First-principles data

non-crystalline Si3N4 with 4.3 surface NH2 and 4.3 surface NH per square nanometer, reaction [C5H7O2]* + HfCp(OMe)3 → OMe* + [C5H7O2]Hf(C5H5)(OMe)2 (HfCp(OMe)3 = (cyclopentadienyl)trimethoxohafnium) at a full inhibitor layer of acetylacetone (enol) (bound by Hacac + NH2* → C5H7O2* + NH3; 3.4 per nm²), 1.16 nm² surface unit cell, gas-phase pressure of 10 Pa by transition-state theory on optB88-vdW//r²SCAN+rVV10 (remark: not checked against measurements; from a constrained structure, not a true saddle; its edge-sharing tetrahedra may be unusually reactive; one patch of a glass that a learned potential made; the final products' energy is unknown; the slab has a lower form; with estimated vibrations) -> log10(r_net / s⁻¹) per site at 150 °C, competing reactions neglected -45.9, log10(r_net / s⁻¹) per site at 250 °C, competing reactions neglected -38.2, log10(r_net / s⁻¹) per site at 350 °C, competing reactions neglected -32.9
rutile (titanium dioxide), H(i) center, charge 0, spin 1/2, about C1 symmetry, nucleus: H with 1 O at 0.98 Å and 1 Ti at 2.39 Å, part of the defect, 2.5 Å from the atom with the most spin by DFT-HSE06 -> ¹H isotropic hyperfine coupling constant -0.12 MHz, ¹H anisotropic hyperfine constant b (A∥ = a + 2b) 3.73 MHz, Voronoi spin population of the atom 0.002 electrons
parkerite-type Rh3Bi2S2, DFT structure at the r2SCAN level, a axis longest and c shortest by r²SCAN with spin–orbit coupling + Boltzmann transport with a constant relaxation time (remark: the same calculation in r2SCAN missed its lab check on Hall coefficients for a constant mean free path; a component's sign depends on the scattering that is assumed; so anisotropic that a polycrystal's value can lie far from the mean) -> orientationally averaged weak-field ordinary Hall coefficient at 295 K -1.12 ×10⁻¹⁰ m³/C
polar orthorhombic (Pca21) ZrO2 with Al on 6.25% of the cation sites and compensating vacancies on 1.56% of the O sites, (001) film at +1% biaxial strain, one quasi-random Zr30Al2O63 cell, single domain, axis 1 the long one and 3 along the polarization as counted from fluorite by DFT-PBEsol (remark: not checked against measurements) -> C44 62 GPa, C55 44 GPa, C66 78 GPa